Simulation summary

Task: estimate the DFT (r2SCAN) result for Gd3BiO7 [P-1].
Answer: average QTAIM charge of Gd 2.18 e, average QTAIM charge of Bi 2.60 e and average QTAIM charge of O -1.30 e

Task: estimate the DFT (r2SCAN) result for ScZrF6 [Fm-3m].
Answer: average QTAIM charge of Sc 2.13 e, average QTAIM charge of Zr 2.55 e and average QTAIM charge of F -0.78 e

Task: estimate the r²SCAN+rVV10 result for Ca2Bi [P4/nmm].
Answer: ε″ (interband, 0.5 eV) 0.27, ε″ (interband, 0.75 eV) 1.1, ε″ (interband, 1 eV) 3.8, ε″ (interband, 1.25 eV) 7.0, ε″ (interband, 1.5 eV) 5.7 and ε″ (interband, 2 eV) 6.3

Task: estimate the DFT (r2SCAN) result for Ti4MnRh5 [P4/mmm].
Answer: maximum ρλ over the transport axes 36.9 ×10⁻¹⁶ Ω m² and charge-current spin polarization Pj -8 %

Q: What does DFT (r2SCAN) give for K2ReO4 [C2/m]?
A: The conduction-band effective mass is 7.00 m_0.

Q: What does DFT (r2SCAN) give for TmTi2Ga4 [I4/mmm]?
A: The average Bader volume of Tm is 16.1 Å³, the average Bader volume of Ti is 12.2 Å³ and the average Bader volume of Ga is 20.3 Å³.

Task: estimate the DFT (r2SCAN) result for CuCrHfS4 [P21/m].
Answer: volume per atom 19.4 Å^3/atom

Q: What does DFT (r2SCAN) give for gallium orthoarsenate (GaAsO4) [I-4]?
A: The conduction-band effective mass parallel to the ab plane is 0.53 m_0 and the effective electron mass in the c direction is 0.48 m_0.

Task: estimate the r²SCAN+rVV10 shifted to the HSE06 gap result for Ba2MnS3 [Cmcm].
Answer: n∞ 2.17, ε_inf 4.70, index of refraction at 589 nm 2.28, Δn (long-wavelength limit) 0.079, birefringence value (Δn) at λ = 589 nm 0.106 and direct absorption onset at α = 1 μm⁻¹ 3.17 eV

Q: What does hybrid DFT (HSE06) give for HgMnI3 [P-1]?
A: The computed Eg is 2.69 eV.

Q: What does r²SCAN+rVV10 give for Fr3BeCl5 [I4/mcm]?
A: The average QTAIM charge of Fr is 0.88 e, the average QTAIM charge of Be is 1.72 e and the average QTAIM charge of Cl is -0.87 e.

Task: estimate the r²SCAN+rVV10 result for Cu2VS4 [P-42m].
Answer: shear modulus 12.6 GPa, Young's modulus 33.1 GPa, Poisson ratio 0.31, ρ 3.56 g/cm³, incompressibility K 23.1 GPa and universal anisotropy 8.7

Q: What does DFT (r2SCAN) give for K2Cu3RhF12 [C2]?
A: The effective electron mass in the c direction is 2.9 m_0.

Task: estimate the DFT (r2SCAN) result for Y5Mg4Ru4 [I4/m].
Answer: real relative permittivity (n² − k²) at 633 nm -5.8 and Im(ε) at 633 nm 23

Q: What does DFT (r2SCAN) give for MnPd8As2 [Cm]?
A: The electron occupation of the 3d subshell per manganese atom is 5.4, the centroid of the occupied Mn 3d PDOS (EF = 0) is -3.13 eV, the electron occupation of the 4d subshell per palladium atom is 9.3, the centroid of the occupied Pd 4d PDOS (EF = 0) is -2.88 eV, the electron occupation of the 4s subshell per arsenic atom is 1.6 and the centroid of the occupied As 4s PDOS (EF = 0) is -12.06 eV.

Q: What does DFT (r2SCAN) give for Ca6Zn5Ga [Cmmm]?
A: The elastic constant C44 is 36.7 GPa, the elastic constant C55 is 37.5 GPa and the elastic constant C66 is 15.9 GPa.

Task: estimate the DFT (r2SCAN) result for FeIr2Pt [I-4m2].
Answer: L* value 86, CIE a* -1, b* (CIELAB color) -1 and C* (CIELAB color) 2

Task: estimate the DFT (r2SCAN) result for PbBiOsO6 [P-31c].
Answer: magnetization M 0.11 μ_B/atom

Q: What does DFT (r2SCAN) give for Ti2NiCu3 [Fddd]?
A: The plasma frequency ωp is 2.23 eV, the square root of the mean-square Fermi velocity is 3.14 ×10⁵ m/s, the resistivity–mean free path product (ρλ) is 35.8 ×10⁻¹⁶ Ω m², the min. plasma freq. is 1.66 eV, the largest principal value of ωp is 2.62 eV and the figure of merit ρλ along the optimal transport axis is 31.2 ×10⁻¹⁶ Ω m².

Task: estimate the DFT (r2SCAN) result for Ba2Mg17 [R-3m].
Answer: L* value 91, CIE a* 0.00, b* (CIELAB color) 0.00 and C* (CIELAB color) 0.00

Q: What does DFT (r2SCAN) give for MnFe [Pmmn]?
A: The real relative permittivity (n² − k²) at 633 nm is -0.71 and the Im(ε) at 633 nm is 26.

Q: What does DFT (r2SCAN) give for Sc4SiSeS2 [P2/m]?
A: The volume per atom is 19.1 Å^3/atom.

Q: What does DFT (r2SCAN) give for Pr3Si2O7Cl3 [P21]?
A: The conduction-band effective mass is 1.50 m_0.

Q: What does DFT (r2SCAN) give for Ba4Zn3Ga [Pmm2]?
A: The reflectance at a wavelength of 450 nm is 52 %, the reflectance at a wavelength of 550 nm is 52 %, the reflectance at a wavelength of 633 nm is 55 % and the reflectance at a wavelength of 650 nm is 55 %.

Task: estimate the DFT (r2SCAN) result for Ac2H4Se [R-3m].
Answer: computed direct gap Eg^dir 3.19 eV and computed fundamental gap including spin–orbit effects 3.19 eV

Task: estimate the DFT (r2SCAN) result for NiPd3Zn4 [I4/mmm].
Answer: Zn-site Vzz 0.67 ×10²¹ V/m², EFG asymmetry parameter η at the Zn site 0.57, Zn quadrupolar coupling constant CQ (absolute value) 1.97 MHz and highest Zn NQR frequency 0.559 MHz

Q: What does r²SCAN+SOC give for BaAg2GeSe3S [P1]?
A: The Eg (r2SCAN+SOC) is 0.60 eV.

Q: What does DFT (r2SCAN) give for Na3NiH5 [Cmcm]?
A: The hole effective mass along b is 1.8 m_0, the hole effective mass along the c axis is 2.6 m_0 and the hole effective mass along a is 2.9 m_0.

Task: estimate the r²SCAN shifted to the HSE06 gap result for LaAsS3 [Pna21].
Answer: n∞ 2.84, ε_inf 8.07, index of refraction at 589 nm 3.26, Δn (long-wavelength limit) 0.061, birefringence value (Δn) at λ = 589 nm 0.097 and direct absorption onset at α = 1 μm⁻¹ 1.89 eV

Q: What does r²SCAN+rVV10 give for LiNb2OTe4Cl10 [P1]?
A: The Li-site Vzz is -0.06 ×10²¹ V/m², the EFG asymmetry parameter η at the Li site is 0.98, the Li quadrupolar coupling constant CQ (absolute value) is 0.059 MHz, the highest Li NQR frequency is 0.034 MHz, the O-site Vzz is 1.45 ×10²¹ V/m² and the EFG asymmetry parameter η at the O site is 0.09.

Q: What does r²SCAN+rVV10 give for Sr2PbCl6 [P42/mnm]?
A: The conduction-band effective mass parallel to the ab plane is 4.0 m_0 and the effective electron mass in the c direction is 17 m_0.

Q: What does DFT (r2SCAN) give for YZrMn4Ge4 [P4/mmm]?
A: The electron occupation of the 4d subshell per yttrium atom is 2.2, the centroid of the occupied Y 4d PDOS (EF = 0) is -2.84 eV, the electron occupation of the 4d subshell per zirconium atom is 3.1, the centroid of the occupied Zr 4d PDOS (EF = 0) is -2.13 eV, the electron occupation of the 3d subshell per manganese atom is 5.7 and the centroid of the occupied Mn 3d PDOS (EF = 0) is -2.96 eV.